Q: What does r2SCAN give for an extra Mo atom in amorphous Al3O3N (charge +2, mean over cells' lowest sites) (remark: a learned potential made the glass)?
A: The Bader charge on the Mo atom is 1.27 e and the total magnetic moment is 4 Bohr magnetons.

Task: estimate the HSE06 result for a Co atom occupying a Ti lattice site (Co_Ti) in anatase titanium dioxide (I41/amd, tetragonal) (net spin moment: 3 μB for charge +2, 2 μB for charge +1, metastable defect configuration for charge +2) (remark: the same atoms are lower as another defect; the host also self-traps holes; such energies were too low in their lab check).
Answer: Franck-Condon photoionization energy for hole release from charge +2 1.66 eV

Q: What does r2SCAN+rVV10 with HSE06 band edges give for the Pt interstitial (Pt_i) in MgZnSe2 (P-4m2, tetragonal) (ordered alloy, at the chemical-potential limit that minimizes the defect formation energy, μ_Pt = -0.18 eV referenced to the element) (remark: a lower state may be missing; not checked against measurements)?
A: The formation energy in the +2 charge state with the Fermi level at the valence band maximum is 0.88 eV, the formation energy in the +1 charge state with the Fermi level at the valence band maximum is 1.30 eV, the formation energy in the 0 charge state with the Fermi level at the valence band maximum is 1.97 eV, the formation energy in the -1 charge state with the Fermi level at the valence band maximum is 5.15 eV, the formation energy in the -2 charge state with the Fermi level at the valence band maximum is 8.01 eV and the defect formation energy E^f for a mid-gap Fermi level is 1.97 eV.

Q: What does rev-vdW-DF2 give for SiH3Br* on TiSi2(131) (C54 phase, Si/Ti termination, cell with a < b < c) (remark: some starts fell apart, so it may be short-lived)?
A: The shortest Si–Ti bond length between adsorbate and surface is 2.56 Å, the shortest H–Ti bond length between adsorbate and surface is 1.85 Å, the shortest Br–Ti bond length between adsorbate and surface is 2.48 Å, the longest Si-H bond length in the adsorbate is 1.66 Å and the Si–Br bond distance in the adsorbate is 2.71 Å.

Task: estimate the r2SCAN on r2SCAN+rVV10 geometries result for a C atom (in C11H24HfN3; bonded to 3 H and N; one of 6 alike) of reacted HfCp(NMe2)3 (turned into C11H24HfN3 (with H from the slab, on O)) on Ge(100)-(2×1), with one OH and one H on each dimer, and every OH on the same side of the row (coverage 0.78 per nm²) (remark: other products may be lower).
Answer: initial-state Bader charge of C (no core hole) 0.30 e, Bader atomic charge q(C) in the core-hole final state, hole charge counted -0.76 e, Bader electron gain ΔN of the adsorbate in response to core ionization (overestimates the transferred charge) 0.11 and range (max − min) of C 1s shifts over like atoms in the initial-state approximation 0.75 eV

Q: What does PBEsol on HSE06 geometries give for a defect pair of a C atom occupying an O lattice site and a Ga atom occupying an Al lattice site (C_O–Ga_Al) in sapphire (alumina) (charge 0, spin 1, about C1 symmetry, nucleus: Al with 5 O at 1.82 to 2.05 Å and 1 C at 2.13 Å, 2.13 Å from the atom with the most spin)?
A: The ²⁷Al quadrupolar coupling constant is 3.31 MHz and the local spin population from Voronoi analysis is 0.064 electrons.

Q: What does r2SCAN+rVV10 give for the reaction Si-O + CH3OH → Si-OCH3 + H-O of one molecule with one Si-O bond in amorphous Si28B6P4O75 (BPSG, 3 B : 2 P : 14 Si) (lowest of all such bonds tested) (remark: barely checked against measurements; the glass is a bond-switching model; probably about 0.2 eV too low, to judge by coupled cluster on molecules; includes a lasting rearrangement of the glass; a higher saddle may lie on the way)?
A: The barrier height ΔE‡ relative to the infinitely separated molecule and glass is 0.02 eV.

Task: estimate the BEEF-vdW on rev-vdW-DF2 geometries result for an ordered monolayer of the amine C10H6F17N (R-NH2 → RNH2*, R = 1H,1H,2H,2H-perfluorodecyl) on clean NiAl(110) surface (packing density 2.47 molecules/nm², 2 per supercell) (remark: this kind of calculation missed its lab check; such changes were mostly too negative).
Answer: work function change upon coating -1.10 eV

Q: What does RPBE//rev-vdW-DF2 give for the reaction Rh(cod)(Cp)* → Rh(cyclo[CH2CH2CHCHCH2CHCHCH])(Cp)* + H* on Rh(211) precovered with 7.3 CO per nm² (1.78 nm² cell, cod: 1,5-cyclooctadiene) (remark: the barrier may be far too high, as the path may not begin at the reactant's lowest pose)?
A: The energy of the activated complex relative to the reactant in the gas phase is 3.95 eV and the ΔE_a,app (covered − clean), with gas-phase reference states is 3.23 eV.

Q: What does r2SCAN+rVV10 + harmonic transition-state theory on rescaled r2SCAN geometries and vibrations give for F_i migration in Nb4N3 (I4/mmm, tetragonal) (ground state F_N with the N atom pushed out, slow axis, weakly anisotropic) (remark: not checked against measurements; the lowest interstitial has a host atom off its site, which may take a high barrier to reach; most of the impurity would be trapped at vacancies, so a measured diffusivity would be lower)?
A: The log₁₀ D (D in m²/s) at 100 °C is -50.0, the log₁₀ D (D in m²/s) at 400 °C is -30.6, the log₁₀ D (D in m²/s) at 800 °C is -21.6, the Arrhenius activation energy E_a of diffusion at 400 °C is 3.22 eV and the log₁₀[D₀/(m² s⁻¹)] at 400 °C is -6.5.

Task: estimate the r2SCAN result for a defect pair of a substitutional Bi atom and the N interstitial (Bi_Si–N_i) in silicon (most stable geometry for each charge state) (remark: one charge would lose its carrier to a band).
Answer: ε(2+/1+) − E_v -0.09 eV, dε(+2/+1)/dP, referenced to the VBM -1 meV/GPa and pressure coefficient of the (+2/+1) transition level relative to the conduction band, as depth below the CBM -16 meV/GPa

Task: estimate the LAK on r2SCAN geometries result for an O atom (bonded to 2 In and 1 Ga; 3.29 Å from the defect) at interstitial H (charge +1; as a hydroxyl; nearest metals In at 2.6 Å, In at 2.7 Å, Ga at 2.7 Å, In at 2.8 Å and In at 3.0 Å) in amorphous 2:1:2 indium-gallium-zinc oxide (remark: such values missed their lab check; a learned potential made the glass).
Answer: ¹⁷O C_Q 3.92 MHz